According to r2SCAN+U, VPO4·2H2O in P21/c has a ΔE_hull of 5 meV per atom and a density ρ of 2.67 g/cm^3. At the r2SCAN + spin-orbit coupling level, C11H11NO6 in P-1 shows a valence-band spin-splitting energy of 0.00 meV, a valence-band spin-splitting coefficient α of 0.00 eV Å, a conduction-band spin splitting of 0.00 meV and a conduction-band spin-splitting coefficient α of 0.00 eV Å. According to DFT (r2SCAN), AlScTeO6 in No. 163 has a calculated SOC-corrected minimum direct gap of 4.10 eV. According to DFT (r2SCAN), Rh6Sr2P5 in No. 139 has a minimum rhodium–phosphorus bond distance d_min of 2.32 angstrom and a minimum strontium–phosphorus bond distance d_min of 3.23 angstrom. At the r2SCAN+rVV10 shifted to the HSE06 gap level, SnK6Br8 in No. 148 shows a RI at 589 nm (polarization ⊥ c) of 1.84 and a n (E ∥ c, λ = 589 nm) of 1.83. According to DFT (r2SCAN), AgGa5 in Cmmm has a D(E_F) of 0.35 per eV per atom. At the DFT (r2SCAN) level, ZnPd14Mg in No. 123 shows a real part of the dielectric function at 633 nm of -14 and an imaginary permittivity ε″ at 633 nm of 19. At the DFT (r2SCAN) level, YSc3Hf in P-1 (remark: metallic, and in good metals electrons carry most of the heat) shows a bulk/shear modulus ratio of 1.71, a longitudinal elastic wave velocity (v_l) of 4.51 km s⁻¹, a shear wave velocity of 2.59 km s⁻¹, an average acoustic velocity of 2.87 km s⁻¹, a Debye temperature of 290 K and a minimum lattice thermal conductivity of 0.62 W/mK. At the DFT (r2SCAN) level, Y3ZnGa3Sn2 in P-62m shows an ε_2^inter(0.5 eV) of 22, an ε_2^inter(0.75 eV) of 22, an ε_2^inter(1 eV) of 41, an ε_2^inter(1.25 eV) of 39, an ε_2^inter(1.5 eV) of 41 and an ε_2^inter(2 eV) of 27. At the DFT (r2SCAN) level, MoTiGe in No. 62 shows a V/N of 15.8 Å3/atom. At the DFT (r2SCAN) level, Pt3Bi2Te2 in C2/m shows a ħω_p (intraband, unscreened) of 4.42 eV, a smallest principal value of unscreened ħω_p of 3.50 eV, a lowest plasmon energy of 15.91 eV, a plasmonic figure of merit −ε′/ε″ at 633 nm of 0.35, a solar absorptance at zero transmittance of 36 % and a VLT (10 nm film) of 23 %. According to DFT (r2SCAN), BaLaAu in Cmcm has a V/N of 34.7 Å3/atom. According to hybrid DFT (HSE06), NbMgF6 in No. 12 has a largest unsigned sphere-projected magnetic moment among niobium sites of 0.50 μB. At the DFT (r2SCAN) level, IrCoMn6 in No. 65 shows a formation energy from the elements of -0.22 eV atom⁻¹. At the hybrid DFT (HSE06) level, K2PtC6N6 in No. 162 shows a calculated band-gap energy of 7.29 eV. At the r2SCAN+U level, Ti11O18 in No. 1 shows a calculated band-gap energy of 0.73 eV.